crystal; space group; case; method; remark; formation enthalpy [eV]
Ge2Si3; Cm; neutral Ge vacancy (site 3 of 4), 30-atom cell, Ge-rich; GGA-PBEsol; doubtful: it relaxed to a cell whose proportions differ from the given one's by over 8%; 3.27
NaAgCl6; P-1, triclinic; neutral Li interstitial defect, 32-atom cell, from the pure elements; LDA; doubtful: it includes the strain energy of another functional's geometry; -3.14
PdPtSb2; P-3m1, trigonal; neutral H interstitial defect, 36-atom cell, from the pure elements; PET-OMAD-S (machine-learned potential); -; 0.85
TiNbW2N4; Amm2, orthorhombic; neutral N self-interstitial, 24-atom cell, from the pure elements; r²SCAN+SOC; doubtful: it includes the strain energy of another functional's geometry; 4.12